Computed values

Q: What does ωB97M-V with measured sublimation enthalpies and rev-vdW-DF2's formation energy of the solid give for the reaction Ni(iPr-amd)2(g) + SiH2Cl2(g) → NiSi(s) + 2 CH3CH(CH3)NCHCH3(g) + 2 CH3CN(g) + C2H2(g) + 2 H2(g) + 2 HCl(g) (iPr-amd: N,N'-diisopropylacetamidinate) (remark: this method missed its lab check)?
A: The reaction enthalpy at 298 K is 4.82 eV.

Task: estimate the r2SCAN+rVV10 result for the etch step (*Si)GeCl3 + *Ge-Cl → *Si + *Ge + GeCl4(g) (GeCl4 leaving, with a neighbour's Cl; once the site has reacted with 2 Cl2) on chlorine-passivated Si₀.₅Ge₀.₅(100)-2×1 surface with a single Cl bonded to every dimer atom (at the Ge that starts bonded to Cl at 2.18, Cl at 2.18, Cl at 2.19, Cl at 2.78 and Si at 2.53 Å, whose 2.53 Å bond breaks, 1.22 nm² cell) (remark: includes the strain of a crowded layer; one random arrangement of the alloy; the saddle covers only a later part of the step).
Answer: zero-point correction to the activation barrier (from the start of the path) -0.01 eV